Computed values

rev-vdW-DF2//r2SCAN+rVV10 gives tricarbonyl(1,3-cyclohexadiene)ruthenium adsorbed on a full inhibitor layer of trimethoxy(propyl)silane (bound by Si(nPr)(OMe)3 + H* → SiC5H13O2* + CH4O; 2.8 per nm²) on a-SiO2 with a surface OH coverage of 4.1 per nm² (1.45 nm² cell) (remark: not checked against measurements; one patch of a glass that a learned potential made; the slab has a lower form) an energy of molecular adsorption, with negative values meaning bound of -0.53 eV.

HSE06-D3(BJ)//r2SCAN+rVV10 gives bis(ethylcyclopentadienyl)ruthenium adsorbed on a full inhibitor layer of bis(dimethylamino)dimethylsilane (bound by SiMe2(NMe2)2 + H* → SiC4H12N* + C2H7N; 1.4 per nm²) on OH-covered Cu2O(100) (5.6 bridging OH per nm²), a model for native Cu oxide (1.43 nm² cell) (remark: not checked against measurements) an energy of molecular adsorption, with negative values meaning bound of -0.93 eV.

optB88-vdW//r2SCAN+rVV10 predicts that (1-ethyl-1,4-cyclohexadiene)(ethylbenzene)ruthenium adsorbed on amorphous TiO2 with 4.1 OH per nm² (1.46 nm² cell) (remark: not checked against measurements; crowded by its periodic images; one patch of a glass that a learned potential made) has an energy of molecular adsorption, with negative values meaning bound of -1.63 eV.

optB88-vdW//r2SCAN+rVV10 gives tetrakis(dimethylamido)hafnium adsorbed on a full inhibitor layer of butanal (bound by butanal → C4H7O* + ½ H2; 5.6 per nm²), less one molecule per cell, on clean TiN(100) surface (1.78 nm² cell) (remark: not checked against measurements) an energy of molecular adsorption, with negative values meaning bound of -1.04 eV.

optB88-vdW//r2SCAN+rVV10 gives tetrakis(dimethylamido)hafnium adsorbed on a full inhibitor layer of 2,2,6,6-tetramethyl-3,5-heptanedione (enol) (bound by Hthd + NH2* → C11H19O2* + NH3; 1.7 per nm²), less one molecule per cell, on amorphous Si3N4 with 4.3 NH2 and 4.3 NH per nm² (1.16 nm² cell) (remark: not checked against measurements; one patch of a glass that a learned potential made; the reference layer relaxed to a lower form; the slab has a lower form) an energy of molecular adsorption, with negative values meaning bound of -1.36 eV.

optB88-vdW//r2SCAN+rVV10 predicts that dicobalt hexacarbonyl tert-butylacetylene adsorbed on bare Ru(0001) surface (1.01 nm² cell) (remark: not checked against measurements; the adsorbed molecule has a nearly broken bond) has an energy of molecular adsorption, with negative values meaning bound of -5.81 eV.

HSE06-D3(BJ)//r2SCAN+rVV10 gives HfCl4 adsorbed on a full inhibitor layer of CF3COOH (bound by CF3COOH + OH* → C2O2F3* + H2O; 4.2 per nm²), less one molecule per cell, on a-HfO2 with a surface OH coverage of 6.7 per nm² (1.19 nm² cell) (remark: not checked against measurements; one patch of a glass that a learned potential made) an energy of molecular adsorption, with negative values meaning bound of -0.79 eV.

optB88-vdW//r2SCAN+rVV10 predicts that (cyclopentadienyl)tris(dimethylamido)hafnium adsorbed on bare W(110) surface (1.13 nm² cell) (remark: not checked against measurements; crowded by its periodic images; the adsorbed molecule has a nearly broken bond) has an energy of molecular adsorption, with negative values meaning bound of -3.18 eV.